Simulation summary

Pb2Hf3O8 (C2/m) / DFT (r2SCAN) / density: 8.67 g/cm³ / energy above competing phases: 81 meV/atom / cohesive energy: 6.58 eV/atom